Compound; Space group; Case; observed; Theory; Remark; Result
tetragonal francium rubidium hydride Fr2RbH3; #139; -3% equibiaxial strain in (100), other strain components zero; -; hybrid DFT (HSE06); -; computed lowest direct bandgap 2.994 eV
tetragonal K4Na4SOSe2; #107; -; -; hybrid DFT (HSE06); doubtful: the cell and its end members may not have kept one structure; K2Na2SSe–K2Na2OSe mixing energy (P4mm endmembers as reference) -2.171 meV atom⁻¹
trigonal cadmium mercury zinc sulfide CdHgZn4S6; #156; -; -; DFT (r2SCAN); -; lowest optical phonon frequency at Γ (imaginary shown as negative) 22.57 cm⁻¹
rhombohedral Zr2CO; #166; -; -; DFT-PBEsol; -; θD from the mean sound velocity 593.4 K
tetragonal magnesium carbide MgC2; #136; (001)-plane biaxial strain: +0.5%; -; DFT (LDA); -; "strain energy 0.356 meV atom⁻¹; average in-plane normal stress (+ tensile, − compressive) 1.229 GPa"
tetragonal magnesium rhodium phosphide Mg2Rh2P; #127; -; -; vdW-DF-cx; -; average DOS within approximately ±0.2 eV of the Fermi level 0.458 states/eV per atom
orthorhombic yttrium silicide Y2Si; #63; -; -; SevenNet-l3i5 (machine-learned potential); -; average volume per atom 25.9 Å³/atom
orthorhombic La2CuAsS5; #46; -; -; DFT-PBEsol; without LO-TO splitting; highest phonon wavenumber at q = 0 (without LO–TO splitting) 367 cm⁻¹
hexagonal Sc2SbP; #194; -; -; hybrid DFT (HSE06); -; heat of formation -1.40 eV per atom
Mo4S7Se; Cm; -; -; DFT (r2SCAN); -; computed lowest direct bandgap 1.528 eV
Cu3Au-type Pt3Sn; -; (111)-plane biaxial strain: +0.5%; -; vdW-DF-C09; -; lowest optical phonon frequency at Γ (imaginary shown as negative) 90.38 cm⁻¹
hexagonal hafnium germanide HfGe2; #180; -; HfGe2 (Cmcm): band gap = 0 eV (a metal, no gap); hybrid DFT (HSE06); -; computed band gap 0.00 eV